Calculated properties

DFT (PBE) run on cadmium manganese telluride (CdMnTe2) (P3m1) (remark: not the ground state) finished: hole mass (harmonic mean over directions) = 0.186 m_e, largest spin moment on one atom = 4.200 μB